Calculated properties

At the r2SCAN+D3(BJ)-ATM level, Hf2Pt2GaBi [I-42d] shows a volume per atom of 20.9 Å^3/atom.

At the r2SCAN+SOC level, the (100) face of Y2Pd2Al [P4/mbm] (11.1 Å film) (remark: doubtful: it includes the strain energy of another functional's geometry) shows a surface formation energy of 1.44 J/m^2.

According to GGA-PBEsol, the (110) face of Heusler Ni2MnIn (6.3 Å film) has a mean NN distance of 2.497 Å, a z_max − z_min of the slab's atomic positions of 4.782 Å and a separation of the closest pair of atoms of 2.426 Å.

At the DFT-LDA level, a neutral Ag vacancy (site 2 of 2) in Ag2GaAlO4 [I-4] (32-atom cell, from the pure elements) (remark: doubtful: it includes the strain energy of another functional's geometry) shows a formation energy of 1.17 eV.